First-principles data

Q: What does PBEsol+SOC give for NiP2U (space group P4/nmm) (under biaxial strain of +0.5% in the (001) plane)?
A: The density of states within about 0.2 eV of the Fermi energy is 1.343 states/eV per atom, the largest atomic spin magnetic moment is 0.872 μB and the largest single-atom μ_orb (magnitude) is 1.165 μB.

Task: estimate the PBEsol result for ordered Mg0.25Cd0.5Hg0.25S (space group I-42m) (+0.8% axial strain in the [100] direction).
Answer: conduction-band effective mass 0.14 m_0

Q: What does DSH give for KSeO4 (space group P-1) (+2.25% uniaxial strain along [100])?
A: The computed bandgap energy is 9.14 eV.

Q: What does PBEsol give for Ag3Co2Cu2 (space group C2/m)?
A: The net spin moment is 0.46 μB/atom.